compound, case, method, remark, core-level Si 2p binding-energy shift (relative to the mean line inside the Si) [eV]
(110)Si/SiO2 structure (model no. 2), Si atom (bonded to 1 H at 1.45 Å and 3 O at 1.62 to 1.64 Å; 3.5 Å into the amorphous SiO2 from the interface) in a stack, r2SCAN ΔSCF on HSE06 geometries, atoms' shifts narrowly missed their lab check; one small model of the interface; the frozen core made Si's shifts 12% too large in test molecules; includes this model's interface dipole, 3.37